YCuS2 in P3m1 / SevenNet-l3i5 (machine-learned potential) / formation energy: -1.4 eV/atom
C₈O₄Te₂ in Pnnm / DFT-PBEsol / mean electron effective mass: 1.51 m_e
Y2C3N6 in C2/m, +1.2% biaxial strain in the (001) plane / DFT-r2SCAN / longest distance from C to its first shell of neighbours: 1.242 Å / strain normal to the (001) plane: -0.415 %
Mg3Y4Fe2 in P2/m / DFT-PBEsol / net magnetic moment: 0.3 μB/atom